{"formula": "InGaZnO4 (amorphous, low density, 5.24 g/cm³)", "case": "defect-free, quenched sample 6", "xc": "LAK ΔSCF on r2SCAN geometries", "remark": "such values missed their lab check; a learned potential made the glass", "change in mean BE(O 1s) − mean BE(In 3d) vs. crystalline In2O3 [eV]": 0.22, "change in mean [BE(O 1s) − BE(Ga 2p)] vs. crystalline β-Ga2O3 [eV]": -0.17, "change in mean BE(O 1s) − mean BE(Zn 2p) vs. crystalline ZnO [eV]": -0.39}